{"formula": "amorphous Al2O3 with 7.2 OH/nm²", "case": "reaction [C4H12NSi]* + Ru(tmm)(CO)3 → [C4H12NSi]Ru(tmm)(CO)2* + CO (Ru(tmm)(CO)3 = tricarbonyl(trimethylenemethane)ruthenium) at a full inhibitor layer of bis(dimethylamino)dimethylsilane (bound by SiMe2(NMe2)2 + H* → SiC4H12N* + C2H7N; 1.8 per nm²), 1.11 nm² cell, gas at 10 Pa", "xc": "transition-state theory on ωB97M-V//r2SCAN+rVV10", "remark": "not checked against measurements; an unconfirmed saddle; one patch of a glass that a learned potential made; the slab has a lower form; with estimated vibrations", "Arrhenius E_a of the reaction from the adsorbed state at 250 °C [eV]": 1.90, "log10 k_fwd (k_fwd in s⁻¹, adsorbed reactant) at 250 °C": -6.3, "lg(k_rev/s⁻¹), T = 250 °C": 4.3, "log10 of the reaction probability at 250 °C": -19.2}
{"formula": "SiO2 (amorphous, dried, strained and exposed Si, free OH: 1.4/nm²)", "case": "C atom (bonded to 3 H and N; C-N 1.45 Å; one of 3 alike) of intact adsorbed Hf(NEtMe)4, coverage 0.69 per nm²", "xc": "PBEsol ΔSCF on r2SCAN+rVV10 geometries", "remark": "not checked against measurements; one small patch, and a learned potential made the glass; the surface is metastable, as it has a lower form; at best metastable, as a reacted form is lower", "change in C 1s binding energy from its value for C bonded to 3 H and one N in tetrakis(ethylmethylamido)hafnium(IV) vapour [eV]": 0.32}
{"formula": "the gas-phase dissociative ionization e⁻ + FeOCl2 → FeCl2 + O⁺ + 2 e⁻", "xc": "PBE0-D3(BJ)//ωB97X-D3(BJ)", "remark": "not checked against measurements; the double hybrid and the other functionals disagree", "0 K thermochemical limit for the reaction [eV]": 15.94}
{"formula": "Fd-3m Si_(1−x)Bi_x with x = 0.781% (3.9×10²⁰ substitutional Bi atoms per cm³)", "case": "periodic array of neutral dopants, at the undoped r2SCAN lattice, no spin-orbit coupling", "xc": "HSE06 on r2SCAN geometries", "remark": "this method missed its lab check", "calculated shift in bandgap energy from the undoped to the doped crystal (host-like band edges) [eV]": -0.045}
{"formula": "H_i defect in amorphous In-Zn oxide, cation ratio In:Zn = 1:1", "case": "charge +1, as a hydroxyl whose O is bonded to Zn at 2.08 Å, Zn at 2.08 Å, Zn at 2.23 Å, with the next O 2.34 Å from H", "xc": "r2SCAN", "remark": "a learned potential made the glass; this method's wavenumbers just missed their lab check", "harmonic O-H stretching frequency [cm^-1]": 3654, "d(O–H) [angstrom]": 0.971, "Bader atomic charge of H [e]": 0.58}
{"formula": "model ruthenium native oxide, disordered RuO2 on Ru(0001), OH density 3.8 per nm²", "case": "reaction O-H* + SiMe2(NMe2)2 → O-SiMe2(NMe2)* + HNMe2 (SiMe2(NMe2)2 = bis(dimethylamino)dimethylsilane), 1.57 nm² cell", "xc": "r2SCAN+rVV10", "remark": "this method missed its lab check on barriers; a higher saddle may lie on the way; includes a change of the surface's moments; includes a rearrangement of the surface; its electronic state is in doubt; one patch of a glass that a learned potential made", "activation energy E_a referenced to the adsorbed state [eV]": 0.53}
{"formula": "(NH2 + H)/AlN(10-10) (one Al-NH2 bond per top Al, one N-H bond per top N)", "case": "O atom (in C4H10AlO; bonded to C and Al; accepting 2 H bonds from N) of the adsorbed product of the step N-H* + AlMe2(OiPr) → N-AlMe(OiPr)* + CH4, coverage 1.08 per nm²", "xc": "r2SCAN+rVV10", "remark": "the product may have lower forms", "length of the O–C bond [angstrom]": 1.42, "length of the O–Al bond [angstrom]": 1.77, "minimum H···A hydrogen-bond distance with this atom as acceptor A and N as donor [angstrom]": 2.06, "vertical distance above the highest heavy atom of the adsorbate-free surface [angstrom]": 0.8}
{"formula": "gaseous Pd(acac)2", "case": "acac: acetylacetonato", "xc": "ωB97M-V//PBE0-D3(BJ)", "ground-state spin multiplicity (2S+1)": 1}
{"formula": "uncovered InP(110) surface", "case": "reaction HfCl4 → HfCl3* + Cl* (dissociative adsorption), 1.47 nm² cell", "xc": "r2SCAN+rVV10", "r(Hf-P), bond formed, in the product geometry [angstrom]": 2.48, "r(Cl-In), bond formed, in the product geometry [angstrom]": 2.38}
{"formula": "clean (-111) facet of m-HfO2", "case": "reaction Hf* + 2 BCl3(g) → [2 B in Hf's place, with 2 Cl adsorbed]* + HfCl4(g) at a top Hf atom (originally bonded to 6 O), 1.31 nm² cell", "xc": "RPBE//r2SCAN+rVV10", "remark": "not checked against measurements", "conversion energy ΔE_conv [eV]": -3.22}
{"formula": "Ru(0001) fully covered with fcc-site H", "case": "C atom (in C2H5O; bonded to 2 H, O and C) of reacted MeCHO (turned into C2H5O (with H from the slab, on Ru)), coverage 0.99 per nm²", "xc": "PBEsol ΔSCF on r2SCAN+rVV10 geometries", "remark": "other products may be lower", "Fermi-referenced C 1s XPS binding energy calibrated to a single measured peak [eV]": 286.04}
{"formula": "the transition state of the gas-phase ligand exchange Mo(CH2CHCH2)Cp(CO)2 + SiH2Cl2 → MoCpCl(CO)2 + SiH2ClCH2CHCH2", "case": "singlet path", "xc": "ωB97X-D3(BJ)", "Si-C distance (forming bond) [angstrom]": 1.90, "Si–C Mayer bond order (forming bond)": 0.94}